Calculated properties

When α-silver antimony sulfide in C2/c is calculated with r2SCAN, the calculated smallest direct gap is 1.750 eV. As measured, it has a band gap of 1.7 eV (miargyrite). When Be4ZnSe5 in I-4m2 is calculated with HSE06, the density is 4.541 g/cm³, the mean distance to the nearest neighbour is 2.258 Å, the lattice constant a is 3.703 Å, the lattice constant c is 26.48 Å and the mean distance from the Se site to its 4 nearest neighbours is 2.278 Å. We ran MGGAC on Ni7Pd2 in P-62m and found that its density of states within about 0.2 eV of the Fermi level is 0.997 states/eV per atom, its spin polarisation near the Fermi level is -73.94 % and its largest spin moment on one atom is 0.868 μB. When Bi2AlS4I in C2/m (ε_biax = +2% in the (001) plane) is calculated with PBEsol, the volume is 26.0 Å³/atom. We ran HSE06 on CdCoSe2 in P-4m2 (remark: not the ground state) and found that its magnetic moment is 0.75 μB/atom. We ran rVV10 on C6H4INO in P21 and found that its volume is 12.4 Å³/atom. We ran LDA on La6MoO12 in R-3 and found that its calculated band gap is 2.43 eV. We ran r²SCAN+D3(BJ) on CBr4N2S3 in Pna21 (P = 3 GPa) and found that its calculated smallest direct gap is 1.388 eV. We ran PET-MAD-S 1.6+D3(BJ) (machine-learned potential) on Sb2Ga2SSe5 in Cm (+1.5% uniaxial deformation along [001]) and found that its volume is 24.3 Å³/atom. We ran r²SCAN+rVV10 on ordered WSe0.25Te1.75 in Pm (+1.6% uniaxial deformation along [100]) and found that its hole mass (harmonic mean over directions) is 1.174 m_e, its energy relative to the unstrained cell is 2.614 meV/atom and its uniaxial stress, positive in tension is 2.085 GPa. We ran PET-OMAD-S (machine-learned potential) on Zr4N3 in Cmmm (ε_biax = +2.4% in the (001) plane) and found that its volume is 13.9 Å³/atom. When TiMnIrGe in F-43m is calculated with r2SCAN, the elastic constant C44 is 118.7 GPa, the Poisson's ratio (Hill average) is 0.288, the longitudinal speed of sound in a polycrystal is 5.878 km/s, the transverse speed of sound in a polycrystal is 3.206 km/s and the elastic Debye temperature is 449.4 K.